crystal & case & functional & remark & adsorption energy before reaction, E(adsorbed) − E(separated) [eV] & E$_{rxn}$ (separated products vs. separated reactants) [eV] & ΔE$_{rxn}$ from the separated reactants to the separated products, at the most favourable site found [eV] & reaction energy from separated reactants to adsorbed products, before desorption [eV] & energy required to desorb the gaseous product [eV] \\
\hline
OH-terminated α-cristobalite SiO$_2$(101), 4.9 single SiOH/nm² & reaction O-WF5* + N2H4 → O-WF4(NHNH2)* + HF (co-reactant's ligand exchange; following O-H* + WF6 → O-WF5* + HF; the grafted W is bonded to one O of the surface), 1.63 nm² surface cell & HSE06-D3(BJ)//r2SCAN+rVV10 & not checked against measurements & -0.94 & 0.37 & -0.33 & 0.03 & 0.34 \\